Q: What does ωB97M-V/C-PCM//B3LYP-D4 give for the aqueous cleavage of the In-O bond of [In(OH)3-OSi(OH)3]⁻ (a cluster model of a silicate of In) by HF with H3O⁺ (3 further explicit waters, etchant at 1 mol/L, its parts already together, a path on which the metal first binds the new group) (remark: this method missed its lab check; the change with temperature is unreliable; the metal has fewer neighbors than in many solids, so may react far more easily than its film; the metal may hold too few waters; ωB97M-V's barriers on metals are below measured ones; forms with a further bridge, which can be much lower, were left out)?
A: The log₁₀(k_TST/s⁻¹) per bond (80 °C, [preassociated etchant] = 1 M) is 6.7.

Task: estimate the ωB97M-V/C-PCM//B3LYP-D4 result for the reaction of the F⁻ anion with Ge(SiH3)(OH)2–SiH3 (model compound for SiGe) that cleaves the Ge–Si linkage in water (1 further explicit water, etchant at 1 mol/L, associative path) (remark: this method missed its lab check; the change with temperature is unreliable; with so few waters the separated reactants lie too high, so the etchant seems too reactive; ωB97M-V's barriers for Ge and SiGe are far above those from measured etch rates).
Answer: log10 of the per-bond transition state theory rate in s⁻¹ at 80 °C in 1 M etchant 0.0

Q: What does LC-ωPBE-D3(BJ)/SMD//B3LYP-D4 give for the cleavage of the Si–O bond by H3PO4 in water for the Si(OH)3-OSiH3 cluster model of SiO2 (3 further explicit waters, etchant at 1 mol/L, associative path) (remark: this method missed its lab check; the change with temperature is unreliable)?
A: The log10 of the per-bond transition state theory rate in s⁻¹ at 80 °C in 1 M etchant is 0.7 and the log10 of the per-bond transition state theory rate in s⁻¹ at 160 °C in 1 M etchant is 1.0.

Q: What does DLPNO-CCSD(T)/CBS//B3LYP-D4 plus ωB97M-V/SMD solvation give for the hydrolytic scission of the Si–Si bond of the silicon model cluster Si(SiH3)(OH)2-SiH3 in water with F⁻ assistance (3 further explicit waters, etchant at 1 mol/L, associative path) (remark: this method missed its lab check; the change with temperature is unreliable)?
A: The log10 of the per-bond transition state theory rate in s⁻¹ at 80 °C in 1 M etchant is -0.3.

Q: What does r²SCAN-D4/SMD//B3LYP-D4 give for the neutral hydrolysis of the Si-N bond in the silicon oxynitride cluster model Si(OSiH3)2(OH)-NHSiH3 in water (3 further explicit waters, in pure water, associative path) (remark: this method missed its lab check; the change with temperature is unreliable; ωB97M-V's Si-N barriers are far below those from measured etch rates)?
A: The log₁₀(k_TST/s⁻¹) per bond (pure H₂O, 80 °C) is 1.1 and the log₁₀(k_TST/s⁻¹) per bond (pure H₂O, 160 °C) is 1.4.

Task: estimate the ωB97M-V/C-PCM//B3LYP-D4 result for the aqueous cleavage of the Si-O bond of Si(OH)2-O in the ring Si(OH)2O(SiH2O)4 (a cluster model of SiO2) by HF (3 further explicit waters, etchant at 1 mol/L, associative path) (remark: this method missed its lab check; the change with temperature is unreliable).
Answer: log10 of the per-bond transition state theory rate in s⁻¹ at 80 °C in 1 M etchant 3.1

Q: What does ωB97M-V/C-PCM//B3LYP-D4 give for the aqueous cleavage of the Si-O bond of Si(OH)3-OAl(OH)2(H2O) (a cluster model of a silicate of Al) by OH⁻ (3 further explicit waters, etchant at 1 mol/L, associative path) (remark: this method missed its lab check; the change with temperature is unreliable; the metal has fewer neighbors than in many solids, so may react far more easily than its film; the metal may hold too few waters; forms with a further bridge, which can be much lower, were left out)?
A: The log10 of the per-bond transition state theory rate in s⁻¹ at 80 °C in 1 M etchant is -5.2.

Task: estimate the LC-ωPBE-D3(BJ)/SMD//B3LYP-D4 result for the aqueous-phase Ge–Ge cleavage reaction of GeH2(GeH3)-GeH3 (a cluster model for Ge) with HCl (3 further explicit waters, etchant at 1 mol/L, its parts already together, direct path with no adduct) (remark: this method missed its lab check; the change with temperature is unreliable; ωB97M-V's barriers for Ge and SiGe are far above those from measured etch rates).
Answer: log₁₀(k_TST/s⁻¹) per bond (80 °C, [preassociated etchant] = 1 M) -10.6

Q: What does LC-ωPBE-D3(BJ)/SMD//B3LYP-D4 give for HF-mediated Si–N bond scission in aqueous solution at a Si(OH)-NH vertex of the Si4(NH)6 cage (silicon nitride cluster model, H on the other vertices) (3 further explicit waters, etchant at 1 mol/L, associative path) (remark: this method missed its lab check; the change with temperature is unreliable; ωB97M-V's Si-N barriers are far below those from measured etch rates)?
A: The log10 of the per-bond transition state theory rate in s⁻¹ at 80 °C in 1 M etchant is 10.1.

Task: estimate the DLPNO-CCSD(T)/CBS//B3LYP-D4 plus ωB97M-V/SMD solvation result for the aqueous oxidation of the Si-Si bond of Si(SiH3)(PH2)(OH)-SiH3 (a cluster model of silicon with phosphorus) by HO2⁻ (3 further explicit waters, etchant at 1 mol/L, multistep oxidation) (remark: this method missed its lab check; the change with temperature is unreliable).
Answer: log10 of the per-bond transition state theory rate in s⁻¹ at 80 °C in 1 M etchant 6.8

Task: estimate the ωB97M-V/C-PCM//B3LYP-D4 result for hydrolytic Si–N scission mediated by aqueous H3PO4 in a Si(NH2)3-N(SiH3)2 cluster representing silicon nitride (3 further explicit waters, etchant at 1 mol/L, associative path) (remark: this method missed its lab check; the change with temperature is unreliable; probably overstates the barrier, as another protonated group would leave first; ωB97M-V's Si-N barriers are far below those from measured etch rates).
Answer: log10 of the per-bond transition state theory rate in s⁻¹ at 80 °C in 1 M etchant -2.4 and log10 of the per-bond transition state theory rate in s⁻¹ at 160 °C in 1 M etchant 0.6

Task: estimate the LC-ωPBE-D3(BJ)/SMD//B3LYP-D4 result for Si–N bond scission by N(CH3)4⁺/OH⁻ in water for the Si(NH2)3-N(SiH3)2 cluster model of silicon nitride (3 further explicit waters, etchant at 1 mol/L, its parts already together, associative path) (remark: this method missed its lab check; the change with temperature is unreliable; ωB97M-V's Si-N barriers are far below those from measured etch rates).
Answer: log₁₀(k_TST/s⁻¹) per bond (80 °C, [preassociated etchant] = 1 M) 1.5

Q: What does r²SCAN-D4/SMD//B3LYP-D4 give for the aqueous cleavage of the Si-C bond of SiF3-CH3 (a cluster model of a low-k organosilicate) by HF2⁻ (6 further explicit waters, etchant at 1 mol/L, associative path) (remark: this method missed its lab check; the change with temperature is unreliable)?
A: The log10 of the per-bond transition state theory rate in s⁻¹ at 80 °C in 1 M etchant is -3.3.

Task: estimate the LC-ωPBE-D3(BJ)/SMD//B3LYP-D4 result for the aqueous cleavage of the Si-O bond of Si(OSiH3)2Cl-OSiH3 (a cluster model of SiO2) by F⁻ (3 further explicit waters, etchant at 1 mol/L, associative path) (remark: this method missed its lab check; the change with temperature is unreliable; a lower path may exist).
Answer: log10 of the per-bond transition state theory rate in s⁻¹ at 80 °C in 1 M etchant -3.6

Q: What does ωB97M-V/C-PCM//B3LYP-D4 give for the Si–N bond-breaking reaction between H2SO4 and Si(NH2)2F-NHSiH3 (silicon nitride in the cluster approximation) under aqueous conditions (3 further explicit waters, etchant at 1 mol/L, its parts already together, associative path) (remark: this method missed its lab check; the change with temperature is unreliable; probably overstates the barrier, as another protonated group would leave first; ωB97M-V's Si-N barriers are far below those from measured etch rates)?
A: The log₁₀(k_TST/s⁻¹) per bond (80 °C, [preassociated etchant] = 1 M) is 5.6 and the log₁₀(k_TST/s⁻¹) per bond (160 °C, [preassociated etchant] = 1 M) is 6.7.

Task: estimate the PBE0-D3(BJ)/SMD//B3LYP-D4 result for the aqueous cleavage of the Si-H bond of Si(BH3⁻)(SiH3)(OH)-H (a cluster model of silicon with boron) by F⁻ (3 further explicit waters, etchant at 1 mol/L, associative path) (remark: this method missed its lab check; the change with temperature is unreliable; continuum solvation is poor at so high a charge).
Answer: log10 of the per-bond transition state theory rate in s⁻¹ at 80 °C in 1 M etchant -5.1